{"formula": "ilmenite ZnSnO₃", "case": "Zn-site Fe, 1-in-8 replacement", "xc": "HSE", "theoretical E_LUMO − E_HOMO [eV]": 0.746, "total spin magnetic moment of the cell [Bohr magnetons]": 4, "largest on-site spin moment [Bohr magnetons]": 3.690}
{"formula": "ordered Ta₀.₂₅Nb₀.₇₅Co₂Al", "sg": "Pm-3m", "xc": "GGA-PBEsol", "mass per unit volume [g/cm^3]": 8.444, "mean nearest-neighbor separation [Å]": 2.548, "a-axis lattice constant [Å]": 5.890, "average distance from Nb to its 8 nearest neighbors [Å]": 2.552, "average distance from Ta to its 8 nearest neighbors [Å]": 2.546}
{"formula": "Sc₂NbZn", "sg": "P4/mmm", "case": "(110) surface, 4.3 Å slab", "xc": "HSE", "remark": "doubtful: it includes the strain energy of another functional's geometry", "specific surface energy [J/m²]": 1.29}
{"formula": "Ta₈Rh", "sg": "I4/mmm", "xc": "GGA-PBEsol", "N(E) within ~0.2 eV of E_F [states/eV per atom]": 0.848, "G_Hill [GPa]": 76.89, "isotropic Young's modulus in the Voigt–Reuss–Hill (VRH) scheme [GPa]": 206.6, "elastic stiffness c11 [GPa]": 329.3, "elastic stiffness c12 [GPa]": 163.9, "elastic stiffness c13 [GPa]": 174.3}
{"formula": "MgTa3Fe8", "sg": "P3m1", "case": "neutral Ta vacancy (next to 12 Fe, 3 Mg and 1 Ta), 36-atom cell", "xc": "r²SCAN", "N(E) within ~0.4 eV of E_F [states/eV per atom]": 0.776, "spin polarisation near the Fermi level [%]": -6.09, "total spin magnetic moment of the cell [Bohr magnetons]": 47.57, "largest on-site spin moment [Bohr magnetons]": 2.577}
{"formula": "Be₁₇Hf₂", "sg": "R-3m", "case": "Hf-site Ta, 1-in-4 replacement", "xc": "r²SCAN", "a-axis lattice constant [Å]": 7.436, "unit cell dimension c [Å]": 10.84, "mean distance between the dopant and its 19 nearest neighbours [Å]": 2.718, "relative change in mean atomic volume [%]": -1.366}
{"formula": "rock-salt PbTe", "case": "Pb-site Mn, 1-in-16 replacement", "xc": "r²SCAN", "total spin magnetic moment of the cell [Bohr magnetons]": 5, "largest on-site spin moment [Bohr magnetons]": 4.671}
{"formula": "BeHgZnTe3", "sg": "Imm2", "case": "(010) surface, 8.5 Å film", "xc": "MS1", "IP [eV]": 4.98}
{"formula": "La₂NiCuGe₂", "sg": "P-6m2", "case": "(11-20) surface, 4.2 Å slab", "xc": "GGA-PBEsol", "N(E) within ~0.2 eV of E_F [states/eV per atom]": 1.108}
{"formula": "AgCuIn₄", "sg": "Fmmm", "case": "Cu-site Ni, 1-in-4 replacement", "xc": "HSE03", "N(E) within ~0.4 eV of E_F [states/eV per atom]": 0.347}
{"formula": "WMoRuIr", "sg": "Pmmm", "xc": "r²SCAN", "a-axis lattice constant [Å]": 3.857, "lattice parameter b [Å]": 3.904, "unit cell dimension c [Å]": 3.912}
{"formula": "HfZrFe₂Cu", "sg": "Cc", "xc": "r2SCAN+rVV10", "N(E) within ~0.4 eV of E_F [states/eV per atom]": 0.972, "excess enthalpy over a mechanical mixture of C2/c Zr₂Fe₂Cu and C2/c Hf₂Fe₂Cu [meV atom⁻¹]": 1.326}
{"formula": "Ga2Al2As3Sb", "sg": "P3m1", "case": "Si substituting for Al (site 2 of 2), 1 in 8", "xc": "vdW-DF3-opt1", "remark": "doubtful: it includes the strain energy of another functional's geometry", "substitution energy E_sub [eV]": 1.66}
{"formula": "Be2SSe", "sg": "P-4m2", "case": "As substituting for S, 12.5% As", "xc": "r2SCAN+D3(BJ)", "theoretical largest energy gap near the Fermi level [eV]": 2.338, "theoretical E_LUMO − E_HOMO [eV]": 0.000}
{"formula": "TiMo₂Si₂C₅", "sg": "R3m", "xc": "HISS", "N(E) within ~0.4 eV of E_F [states/eV per atom]": 0.290}
{"formula": "TiGe2", "sg": "P6222", "xc": "DFT-LDA", "theoretical energy gap [eV]": 0.00, "observed": "TiGe2 (Fddd): band gap 0 eV (metallic, no gap)"}